First-principles data

BiScO$_{4}$ [P2/c] by HSE06+D3 → volume 12.2 Å³/atom
Ba$_{3}$B$_{6}$O$_{11}$F$_{2}$ [P2$_{1}$] by G₀W₀@r²SCAN → computed band gap by G0W0 8.53 eV
Zn3Se2S [Cc] by HSE06 → computed least direct gap 2.68 eV
monoclinic GaTe, start: r²SCAN by G₀W₀@r²SCAN → least direct gap by G0W0 from r2SCAN 1.62 eV, excess of the least direct gap over the band gap by G0W0 from r2SCAN 0.00 eV [observed: band gap 1.8 eV (monoclinic, direct)]